Calculated properties

hybrid DFT (HSE06) gives an N dangling bond (backed by two Si) near the interface of Si3N4 on the polar faces of GaN (4.8 Å into the amorphous Si3N4 from interface 2, the N face, (000-1), of GaN against Si3N4, total charge 0, reaction: N-H + H′2 → N-H′ + HH′) (remark: one path at one site in one model; not checked against measurements) a reaction energy (final less initial state) of 0.00 eV. hybrid DFT (HSE06) gives a regular Al-O bond near the interface of amorphous ZrO2 on amorphous Al2O3 (1.0 Å into the amorphous Al2O3 from interface 1, total charge 0, reaction: among the atoms of Al-O + HF, a step that breaks Zr-F, Zr-F, O-Al, O-H and Al-O and forms O-H, Al-F and Al-F) (remark: one path at one site in one model; an end point may not be fully relaxed; not checked against measurements) a reaction energy (final less initial state) of -0.23 eV. r2SCAN+rVV10 gives missing O atom near the interface of amorphous HfO2 with amorphous InGaZn4O7 (0.6 Å into the amorphous InGaZn4O7 from interface 1, total charge 0, reaction: the O vacancy + H2 → 2 H on its cations) (remark: one path at one site in one model; the H2 is bound to the site; the reactants have a lower arrangement; the products have a lower arrangement; not checked against measurements) a reaction energy (final less initial state) of -1.32 eV. r2SCAN+rVV10 predicts that an O vacancy near the interface of HfO2/SiO2 on Si(001) (0.3 Å into the Si from interface 1, the upper (001) face of Si against SiO2, total charge 0, reaction: among the atoms of Si-Si + HCl, a step that breaks Si-Si, Hf-Cl and O-H and forms Si-H, Si-Cl and Si-H) (remark: one path at one site in one model; an end point may not be fully relaxed; the path dips below its end; not checked against measurements) has a reaction energy (final less initial state) of 1.08 eV. DFT (r2SCAN) gives an unsaturated bond on a Si atom bonded to three other Si atoms, close to the interface of Al2O3 on Si(001) (0.9 Å into the Si from interface 1, the upper (001) face of Si against Al2O3, total charge 0, reaction: Si-H + H2O → Si-OH + H2) (remark: one path at one site in one model; not checked against measurements) a reaction energy (final less initial state) of -0.31 eV. LC-ωPBE gives a Si dangling bond (backed by three Si, a centre of the Pb family) near the interface of Si4O5N2 on (001) silicon (0.9 Å into the Si from interface 1, total charge 0, reaction: Si• + HF → Si-F + H) (remark: one path at one site in one model; the released atom ends up bonded, not free; an end point may not be fully relaxed; the path dips below its start; not checked against measurements) a reaction energy (final less initial state) of -0.51 eV. DFT (r2SCAN) gives missing O atom near the interface of amorphous Al2O3 with amorphous InGaZnO4 (1.2 Å into the amorphous Al2O3 from interface 1, total charge +1, reaction: H in the O vacancy → the vacancy + H on a nearby anion) (remark: one path at one site in one model; the reactants have a lower arrangement; the products have a lower arrangement; not checked against measurements) a reaction energy (final less initial state) of 1.01 eV. HISS predicts that an N dangling bond (backed by two Si) near the interface of Si3N4 on Si(001) (1.6 Å into the amorphous Si3N4 from interface 1, total charge +1, reaction: among the atoms of N-H + H on an anion, a step that breaks Si-Si, N-H and N-H and forms Si-N, Si-H and N-H) (remark: one path at one site in one model; not checked against measurements) has a reaction energy (final less initial state) of -0.60 eV. hybrid DFT (HSE06) predicts that an unsaturated bond on a Ge atom bonded to three other Ge atoms, close to the interface of GeO2 on Ge(001) (0.9 Å into the Ge from interface 1, total charge +1, reaction: Ge-H + H in a bond of the channel → bare Ge + H2) (remark: one path at one site in one model; an end point may not be fully relaxed; the path dips below its end; the reactants have a lower arrangement; not checked against measurements) has a reaction energy (final less initial state) of 0.17 eV. hybrid DFT (HSE06) predicts that regular zinc-oxygen bond near the interface of amorphous HfO2 on amorphous InGaZnO4 (0.4 Å into the amorphous HfO2 from interface 1, total charge 0, reaction: Zn-O + H2 → Zn-H + H-O) (remark: one path at one site in one model; the reactants have a lower arrangement; the products have a lower arrangement; not checked against measurements) has a reaction energy (final less initial state) of 0.33 eV. hybrid DFT (HSE06) predicts that a C dangling bond (backed by three Si) near the interface of SiO2 on the polar faces of 4H-SiC (0.8 Å into the 4H-SiC from interface 2, the C face, (000-1), of 4H-SiC against SiO2, total charge +1, reaction: C-H + H in a bond of the channel → bare C + H2) (remark: one path at one site in one model; an end point may not be fully relaxed; the path dips below its start; this method missed its lab check) has a reaction energy (final less initial state) of 1.69 eV. hybrid DFT (HSE06) gives a regular Si-N bond near the interface of Si2N2O on Si(001) (2.2 Å into the amorphous Si2N2O from interface 1, total charge 0, reaction: Si-N + HF → Si-F + H-N) (remark: one path at one site in one model; the bonds that change differ from those named; may include a change elsewhere in the stack; not checked against measurements) a reaction energy (final less initial state) of -1.86 eV. HISS predicts that a Si dangling bond (backed by two Si and one O) near the interface of SiO2 on Si(001) (model 3) (0.7 Å into the Si from interface 2, total charge 0, reaction: Si• + HF → Si-F + H) (remark: one path at one site in one model; the released atom ends up bonded, not free; not checked against measurements) has a reaction energy (final less initial state) of -0.74 eV. HSE06+D3(BJ) gives a regular B-N bond near the interface of h-BN on monolayer MoS2 (1.8 Å into the h-BN from interface 1, total charge 0, reaction: among the atoms of B-N + H2, a step that breaks H-H and forms B-H and N-H) (remark: one path at one site in one model; an end point may not be fully relaxed; may include a change elsewhere in the stack; not checked against measurements) a reaction energy (final less initial state) of 1.18 eV. r2SCAN+rVV10 predicts that V_O near the interface of m-HfO2 (001) over amorphous SiO2 (2.2 Å into the amorphous SiO2 from interface 1, total charge 0, reaction: Si-Si + H2 → Si-H + H-Si) (remark: one path at one site in one model; an end point may not be fully relaxed; may include a change elsewhere in the stack; the path dips below its end; not checked against measurements) has a reaction energy (final less initial state) of -0.58 eV. DFT (r2SCAN) predicts that an unsaturated bond on a Si atom bonded to three C atoms, close to the interface of Al2O3 on 4H-SiC(0001) (0.9 Å into the 4H-SiC from interface 1, the Si face, (0001), of 4H-SiC against Al2O3, total charge +1, reaction: among the atoms of Si-H + H in a bond of the channel, a step that breaks C-H, Si-H and Al-O and forms O-H) (remark: one path at one site in one model; not checked against measurements) has a reaction energy (final less initial state) of -1.50 eV. HISS predicts that regular O site near the interface between amorphous InGaZn4O7 and amorphous Al2O3 on top of it (1.3 Å into the amorphous Al2O3 from interface 2, total charge +1, reaction: O-H → H on another O, sought towards the channel's middle) (remark: one path at one site in one model; the reactants have a lower arrangement; the products have a lower arrangement; not checked against measurements) has a reaction energy (final less initial state) of -0.11 eV. RPBE gives a regular Al-O bond near the interface of Al2O3 on GaN(0001) (1.6 Å into the amorphous Al2O3 from interface 1, the Ga face, (0001), of GaN against Al2O3, total charge 0, reaction: Al-O + H2O → Al-OH + H-O) (remark: one path at one site in one model; the bonds that change differ from those named; not checked against measurements) a reaction energy (final less initial state) of 0.60 eV. HISS gives a Ga dangling bond (backed by three N) near the interface of HfO2 on GaN(0001) (0.7 Å into the GaN from interface 1, the Ga face, (0001), of GaN against HfO2, total charge 0, reaction: Ga• + H2 → Ga-H + H) (remark: one path at one site in one model; the end was held apart, and is no minimum; the released atom ends up bonded, not free; not checked against measurements) a reaction energy (final less initial state) of 0.81 eV. hybrid DFT (HSE06) gives missing O atom near the interface of amorphous HfO2 with amorphous Al2O3 (0.9 Å into the amorphous HfO2 from interface 1, total charge 0, reaction: among the atoms of the O vacancy + H2, a step that breaks Hf-H, Hf-H and Al-H and forms Hf-H, Hf-H and Al-H) (remark: one path at one site in one model; not checked against measurements) a reaction energy (final less initial state) of 0.00 eV. RPBE predicts that an unsaturated bond on a Si atom bonded to three other Si atoms, close to the interface of HfO2 on Si(001) (0.7 Å into the Si from interface 2, the lower (001) face of Si against HfO2, total charge 0, reaction: Si• + H2O → Si-OH + H) (remark: one path at one site in one model; the released atom ends up bonded, not free; an end point may not be fully relaxed; the path dips below its end; not checked against measurements) has a reaction energy (final less initial state) of -0.28 eV. RPBE predicts that an N DB with three Ga back bonds near the SiO2/GaN interfaces on the polar faces (1.0 Å into the GaN from interface 2, the N face, (000-1), of GaN against SiO2, total charge 0, reaction: N• + H2 → N-H + H) (remark: one path at one site in one model; the reactants have a lower arrangement; the products have a lower arrangement; not checked against measurements) has a reaction energy (final less initial state) of -0.45 eV. RPBE gives missing O atom near the interface of amorphous HfO2 with amorphous InGa3Zn2O8 (5.5 Å into the amorphous HfO2 from interface 2, total charge 0, reaction: the O vacancy + H2 → 2 H on its cations) (remark: one path at one site in one model; the start was held apart, and is no minimum; the H2 is bound to the site; may include a change elsewhere in the stack; not checked against measurements) a reaction energy (final less initial state) of -1.68 eV. r2SCAN+rVV10 gives an N dangling-bond defect (Ga2Al back-bonded) in the near-interface region of the Al2O3/Al0.25Ga0.75N(0001) stack (1.1 Å into the Al0.25Ga0.75N from interface 2, the N face, (000-1), of Al0.25Ga0.75N against Al2O3, total charge 0, reaction: N• + H2 → N-H + H) (remark: one path at one site in one model; the start was held apart, and is no minimum; not checked against measurements) a reaction energy (final less initial state) of -0.54 eV. RPBE gives an O vacancy near the interface of amorphous SiO2 on amorphous InGaZnO4 (model 2) (5.4 Å into the amorphous SiO2 from interface 1, total charge 0, reaction: Si-Si + a free H atom → Si• + H-Si, or a bridge of H) (remark: one path at one site in one model; the start was held apart, and is no minimum; not checked against measurements) a reaction energy (final less initial state) of -1.19 eV. HISS predicts that missing O atom near the interface of amorphous ZrO2 with amorphous SiO2 (1.2 Å into the amorphous ZrO2 from interface 1, total charge +2, reaction: H in the O vacancy + H on a nearby anion → the vacancy + H2) (remark: one path at one site in one model; an end point may not be fully relaxed; not checked against measurements) has a reaction energy (final less initial state) of -0.55 eV. HISS predicts that a Ga dangling bond back-bonded to three N atoms near the interface of Si3N4 on the polar faces of Al0.25Ga0.75N (0.6 Å into the Al0.25Ga0.75N from interface 1, the metal face, (0001), of Al0.25Ga0.75N against Si3N4, total charge 0, reaction: Ga-H + HF → Ga-F + H2) (remark: one path at one site in one model; the bonds that change differ from those named; the start was held apart, and is no minimum; not checked against measurements) has a reaction energy (final less initial state) of -2.51 eV. r2SCAN+rVV10 predicts that regular aluminum-oxygen bond near the interface of amorphous Al2O3 on amorphous SiO2 (0.6 Å into the amorphous Al2O3 from interface 1, total charge 0, reaction: Al-O + H2O → Al-OH + H-O) (remark: one path at one site in one model; the bonds that change differ from those named; an end point may not be fully relaxed; the path dips below its end; not checked against measurements) has a reaction energy (final less initial state) of 1.00 eV. hybrid DFT (HSE06) gives an As dangling bond (backed by one Al, one Ga and one In) near the interface of Al2O3 on As-terminated In0.5Ga0.5As(001) (1.1 Å into the In0.5Ga0.5As from interface 1, the upper As-terminated (001) face of In0.5Ga0.5As against Al2O3, total charge 0, reaction: As• + H2 → As-H + H) (remark: one path at one site in one model; the released atom ends up bonded, not free; not checked against measurements) a reaction energy (final less initial state) of -0.29 eV. HISS predicts that the oxygen monovacancy in the near-interface region of HfO2/SiO2 on (001) Si0.75Ge0.25 under Si-matched in-plane strain (2.6 Å into the amorphous SiO2 from interface 1, the upper (001) face of Si0.75Ge0.25 against SiO2, total charge +1, reaction: among the atoms of Si-H-Si, a step that breaks Si-H and forms O-H) (remark: one path at one site in one model; not checked against measurements) has a reaction energy (final less initial state) of 1.32 eV. DFT (r2SCAN) predicts that a missing oxygen atom near the interface of o-Hf0.5Zr0.5O2(100) on a-SiO2 (0.7 Å into the orthorhombic Hf0.5Zr0.5O2 from interface 1, total charge 0, reaction: the O vacancy + H2 → 2 H on its cations) (remark: one path at one site in one model; the start was held apart, and is no minimum; the H2 is bound to the site; not checked against measurements) has a reaction energy (final less initial state) of -2.00 eV. HISS predicts that missing O atom near the interface of amorphous La2O3 with amorphous SiO2 (1.8 Å into the amorphous La2O3 from interface 1, total charge 0, reaction: the O vacancy + H2 → 2 H on its cations) (remark: one path at one site in one model; the products have a lower arrangement; not checked against measurements) has a reaction energy (final less initial state) of -2.58 eV.